Computed values

At the RPBE//rev-vdW-DF2 level, the reaction cyclo[C(C(C)2)CCC(CH3)(O)CHCH]* → cyclo[C(CC)CCC(CH3)(O)CHCH]* + C* on Ru(10-11) shows an energy barrier for the surface reaction from the adsorbed initial state of 0.74 eV.
According to optB88-vdW//rev-vdW-DF2, the cleavage of chain-like *C6 into *CCCC and *C2 on the (110) facet of Mo (chain-C6: a chain of bare carbon atoms) (remark: the same calculation in rev-vdW-DF2 missed its lab check) has an energy barrier for the surface reaction from the adsorbed initial state of 0.62 eV.